Calculated properties

| crystal | space group | method | calculated band gap with spin-orbit coupling [eV] |
|---|---|---|---|
| Ca2ScPt3Si4 | P-4m2 | DFT (r2SCAN) | 0.00 |
| rhombohedral Au₂BiSb₃ | R3̄ | hybrid DFT (HSE06) | 0.00 |
| NiIrS4 | P21/c | DFT (r2SCAN) | 0.00 |
| tetragonal Ir₂MnTi₃ | P4/mmm | DFT (r2SCAN) | 0.00 |
| tetragonal AuIrZn₂ | I4/mmm | DFT (r2SCAN) | 0.00 |
| La5Co2Te2 | Cmcm | r2SCAN+rVV10 | 0.00 |
| cubic RhRuSbZn | F4̄3m | hybrid DFT (HSE06) | 0.00 |
| tetragonal Al₂La₅Sb | I4/mcm | DFT (r2SCAN) | 0.00 |